Calculated properties

Q: What does r²SCAN give for Nb7Ru6B8 [P6/m]?
A: The crystal density is 9.08 g/cc, the signed distance to the hull of all other phases (positive above) is -24 meV atom⁻¹, the cohesive energy is 6.97 eV atom⁻¹ and the density of states at the Fermi level is 0.39 per eV per atom.

Q: What does HSE06 give for ZnSn2O5 [Cmcm]?
A: The computed direct gap Eg^dir is 3.04 eV, the computed band gap with SOC is 2.81 eV, the crystal density is 6.10 g/cc and the signed distance to the hull of all other phases (positive above) is 72 meV atom⁻¹.

Q: What does HSE06 give for BaAl2Ti2O8 [P-3]?
A: The computed bandgap is 6.57 eV.

Task: estimate the RPBE result for the (013) NpNiIr surface [Imma].
Answer: ΔE_H (RPBE) -0.79 eV, ΔE_O (RPBE) -1.58 eV and RPBE adsorption energy difference E_ads(H) − E_ads(O) 0.79 eV

Task: estimate the r2SCAN+rVV10 result for Ag8Cd4CoSn3Se12S4 [Cm].
Answer: highest magnetic moment on any atom 2.27 μ_B, magnetisation μ0M 0.04 T, Fermi-level spin polarization magnitude 68 % and energy gain of the FM state over the most stable alternative spin configuration 11 meV per magnetic atom

Q: What does r2SCAN+rVV10 give for HgCd2Te2S [Cmc21]?
A: The crystal density is 6.32 g/cc, the signed distance to the hull of all other phases (positive above) is 55 meV atom⁻¹ and the cohesive energy is 2.33 eV atom⁻¹.

Task: estimate the r²SCAN result for In3GaP4 [P-43m].
Answer: clamped-ion permittivity ε∞ computed with the r2SCAN functional 9.71

Q: What does r²SCAN give for the (211) CaMgZn surface [Amm2]?
A: The surface energy per unit area is 0.77 J/m².

Task: estimate the r²SCAN result for Ga4SnS4 [Pa-3] (remark: no self-trapped carrier was found).
Answer: STH binding energy 0.00 eV

Q: What does r2SCAN+rVV10 give for the (001) Ag2HgSiSeS3 surface [Cm] (remark: may be polar)?
A: The surface energy per unit area is 1.05 J/m².

Task: estimate the an optimally tuned hybrid (PBE-based) result for tetragonal thallium indium diselenide [I4/mcm].
Answer: tuned fraction of short-range exact exchange 26.2 % and Wannier function spread (tuning orbital) 3.31 Å²

Q: What does r2SCAN+rVV10 give for La5HgTe4 [I4/m]?
A: The modulus of rigidity (G) is 28 GPa and the Young's modulus E is 72 GPa.

Q: What does r²SCAN give for CaF2 [Fm-3m]?
A: The crystal density is 3.22 g/cc and the cohesive energy is 5.53 eV atom⁻¹.
Measurements on it find a density of 3.18 g/cm³ (cubic, 293 K) and a cohesive energy of 5.35 eV per atom.

Task: estimate the r²SCAN result for TmLuOs [Pnma].
Answer: formation energy from the elements -0.35 eV atom⁻¹

Task: estimate the the study of a defect (r2SCAN, against HSE06's band edges) result for Se_{S} in hexagonal beta-copper thiocyanate.
Answer: defect formation energy (DFE) with EF at the center of the band gap, under defect-favoring growth conditions 0.37 eV

Task: estimate the r²SCAN result for Mn2CoAl [F-43m].
Answer: formation energy of the most stable exchange antisite pair 0.38 eV

Task: estimate the r²SCAN result for PdIn31S32 [Cm] (remark: the magnetic order is undecided).
Answer: highest magnetic moment on any atom 0.49 μ_B, magnetisation μ0M 0.01 T and energy gain of the FM state over the most stable alternative spin configuration 0.0 meV per magnetic atom

Q: What does HSE06 give for Hf2ZrN [P63/mmc]?
A: The computed bandgap is 0.00 eV.

Q: What does r²SCAN give for Ca2Ni12As7 [P-6]?
A: The formation energy from the elements is -0.49 eV atom⁻¹.

Task: estimate the r2SCAN+rVV10 result for CaNi2As2 [I4/mmm].
Answer: modulus of rigidity (G) 48 GPa and Young's modulus E 124 GPa

Task: estimate the r2SCAN+rVV10 result for the (102) paraelectric antimony sulfide iodide surface.
Answer: surface energy per unit area 0.25 J/m²

Task: estimate the r2SCANh result for Lu12Sb3PO28 [C2/m].
Answer: computed bandgap 4.57 eV

Q: What does r²SCAN give for BaPd2In3 [P6/mmm]?
A: The bulk modulus K is 70 GPa.

Task: estimate the r²SCAN result for neutral V_{O} in clinopyroxene CaZnGe2O6 [C2/c].
Answer: change in total supercell magnetisation on introducing a vacancy 0.00 μ_B